{"formula": "HgCd2Br6", "sg": "P-31m", "xc": "the Wannier-Mott model (on r2SCAN's masses and permittivity)", "excitonic binding energy EB from the Mott–Wannier model [eV]": 0.232, "exciton radius in the hydrogenic Wannier-Mott model [angstrom]": 7.4}
{"formula": "tetragonal CsAuCl₃ perovskite", "sg": "I4/mmm", "xc": "the Wannier-Mott model (on r2SCAN's masses and permittivity)", "excitonic binding energy EB from the Mott–Wannier model [eV]": 0.051, "exciton radius in the hydrogenic Wannier-Mott model [angstrom]": 21.6}
{"formula": "PdBrCl", "sg": "P2₁/c", "xc": "the Wannier-Mott model (on r2SCAN's masses and permittivity)", "excitonic binding energy EB from the Mott–Wannier model [eV]": 0.137, "exciton radius in the hydrogenic Wannier-Mott model [angstrom]": 6.1}